With r²SCAN, we obtain for HgPuO4 (P2_1/c) a conduction-band effective mass along c of 2.2 m₀, a b-axis electron effective mass of 3.1 m₀ and an electron effective mass m* parallel to the reciprocal axis a* of 5.6 m₀.
Calculations on Ca6AuZn5 (Cmmm) with r²SCAN yield an elastic stiffness constant C11 of 77.4 GPa, an elastic stiffness constant C12 of 14.4 GPa, an elastic stiffness constant C13 of 28.3 GPa, an elastic stiffness constant C22 of 76.4 GPa, an elastic stiffness constant C23 of 27.0 GPa and an elastic stiffness constant C33 of 62.9 GPa.
Calculations on SrCu2AlSi (Imm2) with r²SCAN (remark: metallic, and in good metals electrons carry most of the heat) yield a Pugh ratio (K/G) of 1.74, a longitudinal sound velocity of 5.35 km/s, a shear wave velocity of 3.05 km/s, a vm of 3.39 km/s, a Debye temperature TD of 384 K and an amorphous limit of the lattice thermal conductivity of 0.92 W/m-K.
With r2SCAN+rVV10, we obtain for Bi3Se3S (P2_1/m) an occupied S 3p band center relative to the Fermi level of -3.99 eV.